An ultrathin sheet of ordered InSe$_{0.5}$S$_{0.5}$ was studied in PBEsol (remark: without LO-TO splitting), where its highest zone-center phonon equals 276 cm⁻¹.